## low-density amorphous structure of InGaZnO₄ at 4.75 grams per cubic centimetre, O atom (bonded to 2 In, 1 Ga and 1 Zn; 3.51 Å from the defect) at an O vacancy (charge 0; the missing O was bonded to 2 In and 1 Ga; nearest metals Ga at 1.9 Å, In at 1.9 Å, In at 2.4 Å, Zn at 3.3 Å and Zn at 3.4 Å)
r²SCAN results
remark: such values missed their lab check; a learned potential made the glass; the structure isn't a minimum in HSE06; the sign means little, as η is near 1
¹⁷O C_Q: -3.35 MHz
asymmetry η_Q of the quadrupole coupling tensor: 0.91